amorphous In-Ga-Zn-O (In:Ga:Zn = 4:2:3), In atom (with a share of the trapped electrons; neighbours O at 2.13, 2.13 and 2.26 Å; nearest metal In at 2.81 Å; 1.49 Å from the defect) at an O vacancy (charge 0; the missing O was bonded to 3 In; nearest metals In at 1.5 Å, In at 2.1 Å, In at 2.5 Å, Zn at 2.8 Å and Zn at 3.3 Å) / HSE06 ΔSCF on r²SCAN geometries (remark: not checked against measurements; a learned potential made the glass) / ΔBE(In 3d) relative to the In mean in the defect-free film: 0.03 eV
gas-phase dissociative ionization e⁻ + AlMe(acac) → Al(acac) + CH3⁺ + 2 e⁻, acac: acetylacetonato / PBE0-D3(BJ)//ωB97X-D3(BJ) (remark: not checked against measurements) / thermochemical onset at 0 K: 11.98 eV
conversion of adsorbed H2O and adsorbed fluorine into adsorbed HF and adsorbed OH on Ru(0001) / r²SCAN+rVV10//rev-vdW-DF2 (remark: not checked against measurements) / reaction energy relative to isolated adsorbed species, without coadsorbate interactions: 0.32 eV
pristine GaP(110), reaction AsH3(g) → AsH2* + H* (dissociative adsorption; AsH2 goes to the Ga atom and H to the P atom) at two bonded surface atoms (bare Ga and bare P), simulation cell of area 1.25 nm² / r²SCAN+rVV10 / TS bond length of the new As-Ga bond: 2.48 Å / TS bond length of the new H-P bond: 1.74 Å / saddle-point distance R(As···H) of the bond broken in the reaction: 1.82 Å / lower bound on the magnitude of the unstable-mode frequency at the transition state: 899 1/cm